r²SCAN+U+rVV10 gives triclinic V3SeI7 (P1) an electron mass within layers of 3.3 m_e, an electron density of states mass of 3.5 m_e, an effective density of conduction states at 300 K of 1.7e+20 per cm³, a distance to the next conduction band of its spin of 0.07 eV, a distance to the conduction bottom of the other spin of 1.41 eV and a hole mass of 2.3 m_e.
r²SCAN+rVV10 gives monoclinic CdIn2Br2Cl2 (C2/m) an electron mass within layers of 0.52 m_e, an electron density of states mass of 0.85 m_e, an effective density of conduction states at 300 K of 2e+19 per cm³, a distance to the next conduction band of 1.00 eV, a hole mass of 1.5 m_e and a hole mass within layers of 2.1 m_e.